First-principles data

AlCl2I/Al3Sc(111) with mixed Al/Sc termination was studied in detailed balance with unit sticking on RPBE//rev-vdW-DF2 (remark: the same calculation in rev-vdW-DF2 missed its lab check on binding energies; some starts fell apart, so it may be short-lived), where its log10 of the desorption rate constant in s⁻¹ (200 °C) equals 4.8, its log10 of the desorption rate constant in s⁻¹ (300 °C) equals 6.8 and its log10 of the desorption rate constant in s⁻¹ (400 °C) equals 8.2.
Within r²SCAN, the disordered fcc Cu0.5Pd0.5 alloy is found to have a lattice constant a of 3.763 Å, a mean Cu-Cu bond length of 2.628 Å, a mean Cu-Pd bond length of 2.652 Å and a mean Pd-Pd bond length of 2.717 Å.
Within ωB97M-V//ωB97X-D3(BJ), SeO2(OH)⁻(g) → SeO2(g) + OH⁻(g) (remark: not checked against measurements) is found to have a dissociation energy at 0 K of 3.27 eV.
polar orthorhombic (Pca21) ZrO2 with Ce on 6.25% of the cation sites ((111) film at -2% biaxial strain, one quasi-random Zr30Ce2O64 cell, single domain, axis 1 the long one and 3 along the polarization as counted from fluorite) was studied in r²SCAN (remark: not checked against measurements), where its elastic constant C11 equals 389 GPa, its elastic constant C22 equals 395 GPa, its elastic constant C33 equals 382 GPa, its elastic constant C23 equals 137 GPa, its elastic constant C13 equals 128 GPa and its elastic constant C12 equals 162 GPa.
An ordered monolayer of the amine C8H19N (R-NH2 → RNH2*, R = octyl) on (111) face of bare copper (3.64 × 10¹⁴ molecules/cm², 1 per cell) was studied in r²SCAN+rVV10 on rev-vdW-DF2 geometries (remark: this kind of calculation missed its lab check; such changes were mostly too negative), where its change in work function on coating equals -2.49 eV.
Within r²SCAN+rVV10, the reaction Al(CH3)3(g) → Al(CH3)2* + CH3* (dissociative adsorption; Al(CH3)2 goes to the C atom and CH3 to the Si atom) at an atom of a step's edge and a top atom bonded to it (bare C and bare Si) on H-covered 4H-SiC(0001) with bilayer steps, apart from the reacting sites (A = 2.62 nm² per surface cell) is found to have a zero-point correction to the reaction energy (from the separated reactants to the product) of 0.06 eV.
An N atom (bonded to 2 N, and to Mo of the surface) of intact adsorbed benzotriazole on clean (110) surface of molybdenum (θ = 0.89 nm⁻²) was studied in PBEsol ΔSCF on r²SCAN+rVV10 geometries (remark: not checked against measurements), where its core-level N 1s binding-energy shift (relative to N bonded to 2 N in gaseous benzotriazole, after adding the adsorbate-free surface's work function) equals -2.19 eV.
Within r²SCAN+rVV10, a free-standing (001) slab of tetragonal (P42/nmc) Hf0.5Zr0.5O2 with 2 cation layers (2 H2O adsorbed on each side of the slab per 26 Å² cell, Hf and Zr on alternating planes, indexed to a 3.6 × 3.6 × 5.2 Å bulk cell) (remark: not checked against measurements; the film left that phase as it relaxed, and what it became depends on the search) is found to have an excess energy per surface area (mean of both faces, relative to the crystal and free H2O at 0 K) of -0.199 J/m² and an energy relative to the bulk monoclinic (P21/c) phase and free H2O at 0 K of -64.4 meV per cation.
Within r²SCAN+rVV10, single Y atom on free-standing monolayer 1H-WS2 with a V_WS3 vacancy complex (one W and three neighbouring S, cut from the upper face) (activated state for permeation through the membrane) is found to have a height above the sheet's mid-plane of -0.76 Å, a Bader charge of Y of 1.74 e, a Hirshfeld moment of Y of 0.12 μB, a net spin moment of 1 μB, a shortest Y-S distance of 2.53 Å and a shortest Y-W distance of 3.15 Å.
SiH2I2 adsorbed on Si-terminated PtSi(011) (axes b < a < c) precovered with 6.3 Cl per nm² (1.58 nm² cell) was studied in r²SCAN+rVV10//rev-vdW-DF2 (remark: the same calculation in rev-vdW-DF2 missed its lab check on clean surfaces; the surface itself rearranges; it binds differently on the clean surface), where its change in adsorption energy from the clean surface (positive if weaker) equals 0.30 eV.
Within transition-state theory on rev-vdW-DF2//r²SCAN+rVV10, HfCl4 adsorbed on a full inhibitor layer of 3-hexyne (bound by hexyne → C6H9* + ½ H2; 3.0 per nm²) on bare platinum(111) (1.67 nm² supercell, gas pressure 10 Pa) (remark: not checked against measurements; with estimated vibrations) is found to have a log10 of the equilibrium fractional coverage by the intact molecule, ignoring reactions (250 °C) of -9.2.
The reaction [C4H12NSi]* + RuCpEt(CO)2 → [C4H12NSi]Ru(C5H5)Et(CO)* + CO (RuCpEt(CO)2 = dicarbonyl(cyclopentadienyl)(ethyl)ruthenium) at a full inhibitor layer of bis(dimethylamino)dimethylsilane (bound by SiMe2(NMe2)2 + H* → SiC4H12N* + C2H7N; 0.7 per nm²) on methyl-terminated amorphous SiO2 with residual OH (2.8 Si-CH3 and 1.4 OH per nm²), a model of SiOCH (A = 1.45 nm² per cell) was studied in HSE06-D3(BJ)//r²SCAN+rVV10 (remark: not checked against measurements; from a constrained structure, not a true saddle; one patch of a glass that a learned potential made; the slab may have a lower form), where its transition-state energy (relative to the separated reactants) equals 1.96 eV and its activation barrier (from the adsorbed state) equals 2.69 eV.
the Al adatom on the Al/Lu-terminated L1_2 Al3Lu(111) surface (unreconstructed surface) was studied in r²SCAN (remark: this method missed its lab check on pure metals' adatoms; this ideal face wouldn't be stable in equilibrium), where its migration barrier equals 0.79 eV.
the reaction Mo(cyclo[CCHCHCHCH])(Cp)* → Mo(Cp)* + cyclo[CCHCHCHCH]* on Si-terminated Mo3Si(110) was studied in RPBE//rev-vdW-DF2, where its activation barrier from the adsorbed reactant equals 0.82 eV.
the second intermediate (IM2) in Si-N bond cleavage by H2SO4(aq) in silicon nitride modeled as the cluster SiF3-N(SiH3)2 (3 further explicit waters, etchant at 1 mol/L, its parts already together, associative path; at this point: adduct) was studied in ωB97M-V/SMD//B3LYP-D4, where its Si-N Wiberg bond order (bond to the leaving group) equals 0.55, its intrinsic atomic orbital charge on the central Si equals 2.01 e, its intrinsic atomic orbital charge on the leaving N equals -1.12 e and its Si-O Wiberg bond order (new bond) equals 0.63.
An O atom (bonded to 1 In, 1 Ga and 2 Zn; 3.89 Å from the defect) at interstitial H (charge +1; as a hydroxyl; nearest metals In at 2.5 Å, In at 2.7 Å, In at 2.7 Å, Zn at 2.7 Å and Ga at 2.7 Å) in a-InGaZnO4 (cooling rate 3 K/ps) was studied in LAK on r²SCAN geometries (remark: such values missed their lab check; a learned potential made the glass), where its quadrupole coupling C_Q of ¹⁷O equals 2.99 MHz.
ZrO2:Y (Pca2₁, 6.25% cation-site substitution, 1.56% of O sites vacant for charge balance) (film orientation (111), biaxial strain -2%, one Zr30Y2O63 SQS, switching path: uniform, polar ↔ spacer layer swap) was studied in GGA-PBEsol (remark: not checked against measurements), where its switching barrier equals 31.1 meV per formula unit, its energy of the reversed state relative to the start, with the dopants left in place equals 20.0 meV per formula unit and its spontaneous polarization (half the charge switched along c) equals 52.5 μC/cm².
the dissociation of adsorbed CoF into adsorbed Co and F on Co(0001) was studied in harmonic transition-state theory on r²SCAN+rVV10//rev-vdW-DF2 (remark: the same calculation in rev-vdW-DF2 missed its lab check on barriers), where its log10 of the forward rate constant in s⁻¹ (200 °C) equals 6.8, its log10 of the forward rate constant in s⁻¹ (300 °C) equals 7.7, its log10 of the forward rate constant in s⁻¹ (400 °C) equals 8.4 and its log10 of the backward rate constant in s⁻¹ (300 °C, per site at unit coverages) equals 9.9.
Within DD-r²SCAN, interstitial Rh in alpha-Al2O3 [R-3c] (net spin 0 μB at charge +3 and 1 μB at charge +2, in a metastable form at charge +3) is found to have a transition level above valence band (+3/+2) of 4.14 eV and a transition level below conduction band (+3/+2) of 6.01 eV.
Within rev-vdW-DF2, a (111) slab of iridium monosilicide [Pnma] (outer planes as cut: Ir/Si2/Ir/Si at depths of 0.0/0.1/0.2/0.5 Å, axes: 5.6 × 3.3 × 6.3 Å) (remark: not checked against measurements) is found to have a surface energy of 2.33 J/m2.
Within PBEsol + Boltzmann transport with a constant mean free path, ScAg4 [I4/m] (at the r2SCAN equilibrium geometry) (remark: the same calculation in r2SCAN missed its lab check) is found to have an apparent carrier density from the size of the mean Hall coefficient at 295 K of 2.37 ×10²² cm⁻³ and a Hall mobility at 295 K per nm of mean free path of 1.62 cm²/(V s).
Within LAK + Landauer transport, the fcc Rh(111) / 7 atomic planes of hcp Ru(0001) / fcc Rh(111) junction (listed from the bottom up, strained by up to 0.4%, close-packed rows parallel, the two leads twinned) (remark: the same calculation in r2SCAN missed its lab check on sharp joins of pure metals; an idealized interface) is found to have a specific resistance of 0.527 fΩ m², a mean electron reflection probability of 54.0 % and a Landauer conductance per area of 1.026 ×10¹⁵ S/m².
The reaction Si(OH)(OtBu)3 → Si(OtBu)3* + OH* (Si(OH)(OtBu)3 = tris(tert-butoxy)(hydroxy)silane) on bare tungsten(110) (A = 1.13 nm² per cell) was studied in r²SCAN+rVV10 (remark: this method missed its lab check on barriers; crowded by its periodic images; the adsorbed molecule has a nearly broken bond; the saddle may be that of another motion), where its activation barrier (from the adsorbed state) equals 0.09 eV.
Within r²SCAN-D4/SMD//B3LYP-D4, the aqueous Si(OH)3-CH2SiH3 + F⁻ reaction (Si-C cleavage, SiC or SiCO cluster model) (1 further explicit water, etchant at 1 mol/L, associative path) (remark: this method missed its lab check; B3LYP-D4 and ωB97M-V disagree, so the saddle may be misplaced; with so few waters the separated reactants lie too high, so the etchant seems too reactive) is found to have a Gibbs energy barrier at 25 °C (largest rise from the reactants or any minimum reached first) of 103.1 kJ/mol and a log10 of the Eyring rate per bond in s⁻¹ (25 °C, 1 mol/L of etchant) of -5.3.